Simulation summary

Crystal & Space group & Theory & Result \\
\hline
monoclinic ZnC4O4·2H2O & C2/c & DFT-r2SCAN & computed minimum direct band gap 4.25 eV \\
orthorhombic PuCdRbTe3 & Cmcm & DFT-HSE06 & computed minimum direct band gap 2.03 eV \\
orthorhombic VLi2TeO6 & Pnn2 & DFT-HSE06 & computed minimum direct band gap 2.58 eV; computed band gap with SOC 2.54 eV \\
orthorhombic ReP4 & Pbca & DFT-r2SCAN & computed minimum direct band gap 0.98 eV; computed band gap with SOC 0.90 eV \\
trigonal Ga5PtLa3O14 & P321 & GW (G0W0@r2SCAN) & computed minimum direct band gap 4.78 eV; QP weight at the VBM 0.77; Z_CBM 0.79; computed band gap with SOC 4.62 eV; computed smallest same-k valence-to-conduction gap with SOC 4.69 eV \\
monoclinic Ac2YCeO6 & P2_1/c & r2SCAN+U & computed minimum direct band gap 1.63 eV; computed band gap with SOC 1.60 eV \\
triclinic V5WP6O24 & P1 & DFT-HSE06 & computed minimum direct band gap 1.63 eV \\
monoclinic SrBa2TeO6 & C2/m & DFT-HSE06 & computed minimum direct band gap 5.35 eV; computed band gap with SOC 5.28 eV; computed smallest same-k valence-to-conduction gap with SOC 5.36 eV \\